Simulation summary

Task: estimate the PET-OMAD-S (machine-learned potential) result for ordered Zn0.5Hg0.5Se0.5Te0.5 (space group #156) ((001) plane strained biaxially by -3%).
Answer: elastic strain energy 12.38 meV per atom and average in-plane stress (tensile positive) -2.464 GPa

Q: What does OFR2 give for Lu2ScInO (space group #123) (cell parameters taken from Y2ScInO)?
A: The DOS within ~0.2 eV of EF is 0.781 states/eV per atom.

Q: What does DFT-PBEsol give for NaLiZnSiSe4 (space group Pc)?
A: The computed band gap is 2.30 eV.

Q: What does DFT-PBEsol give for LaNiO4 (space group P-1)?
A: The average volume per atom is 12.8 Å³ per atom.